Simulation summary

tetragonal YPbPS (space group P4/mmm) / DFT (PBE) (remark: without LO-TO splitting) / maximum zone-center phonon frequency (no LO-TO splitting) 198 1/cm